First-principles data

When Nb₄TaN₅ (P6̄m2) (uniaxial [0001] strain of +1%) is calculated with GGA-PBEsol, the mean transverse strain is -0.176 %.

When HfOsSi (P6̄2m) (uniaxial [112̄0] strain of -2.4%) is calculated with r²SCAN, the mean transverse strain is 0.761 %.

We ran GGA-PBE on Mn₂CuCoGe₂ (P6̄m2) (uniaxial [11̄00] strain of +1.6%) and found that its mean transverse strain is -0.523 %.

When SbFeSe₃ (R3) (uniaxial [112̄0] strain of +0.8%) is calculated with GGA-PBEsol, the mean transverse strain is -0.285 %.

When YbMn2SbBi (P3m1) (+0.8% uniaxial strain along [0001]) is calculated with GGA-PBEsol, the mean transverse strain is -0.279 %.

We ran GGA-PBE on LaYS₃ (lanthanum yttrium sulfide) (P3m1) (uniaxial [0001] strain of +3.6%) and found that its mean transverse strain is -1.087 %.

When In₂Ga₃As₅ (I4̄m2) (uniaxial [110] strain of +1.5%) is calculated with GGA-PBEsol, the mean transverse strain is -0.487 %.

We ran GGA-PBE on PdO₂ (palladium dioxide) (I4₁/amd) (uniaxial [001] strain of -1.5%) and found that its mean transverse strain is 0.241 %.

When Li₂TiWO₆ (R3) (uniaxial [0001] strain of -2.4%) is calculated with GGA-PBE, the mean transverse strain is 0.601 %.

When NbP (niobium phosphide) (I4₁md) (uniaxial [110] strain of -1%) is calculated with GGA-PBEsol, the mean transverse strain is 0.271 %.

We ran LDA on NiSi₃P₄ (I4̄2m) (uniaxial [110] strain of +1.5%) and found that its mean transverse strain is -0.383 %.

We ran GGA-PBE on MnS (manganese(II) sulfide) (P6₃/mmc) (uniaxial [0001] strain of -1.2%) and found that its mean transverse strain is 0.250 %.

When Pb₂ZrTiO₆ (PZT 50/50) (I4mm) (uniaxial [001] strain of +1.6%) is calculated with GGA-PBEsol, the mean transverse strain is -0.392 %.

When anatase-type zirconium dioxide (uniaxial [001] strain of -0.5%) is calculated with GGA-PBEsol, the mean transverse strain is 0.162 %.

When α-Zr (P63/mmc) (-1% uniaxial strain along [11-20]) is calculated with GGA-PBE, the mean transverse strain is 0.287 %.

When InGaAl₂O₆ (R3) (uniaxial [0001] strain of -1.6%) is calculated with GGA-PBE, the mean transverse strain is 0.331 %.

We ran PBE+D3(BJ) on In2Ga2SSe3 (P3m1) (-2% uniaxial strain along [11-20]) and found that its mean transverse strain is 0.457 %.

When TaNbCo₆ (P4/mmm) (uniaxial [001] strain of +1.6%) is calculated with GGA-PBE, the mean transverse strain is -0.490 %.

When ScInAlN₃ (P3m1) (uniaxial [112̄0] strain of +0.75%) is calculated with r²SCAN, the mean transverse strain is -0.180 %.

When BaPbZr₂O₆ (P4/mmm) (uniaxial [110] strain of +1.5%) is calculated with GGA-PBEsol, the mean transverse strain is -0.415 %.

We ran GGA-PBE on Ta2TiCo9 (P-3m1) (+2.4% uniaxial strain along [0001]) and found that its mean transverse strain is -0.461 %.

We ran GGA-PBEsol on LiNO₃ (lithium nitrate) (R3̄c) (uniaxial [112̄0] strain of -0.5%) and found that its mean transverse strain is 0.115 %.

When WMo3N4 (P-3m1) (+1% uniaxial strain along [1-100]) is calculated with LDA, the mean transverse strain is -0.259 %.

When Cd₄Hg₂STe₅ (P3m1) (uniaxial [0001] strain of +1%) is calculated with GGA-PBE, the mean transverse strain is -0.279 %.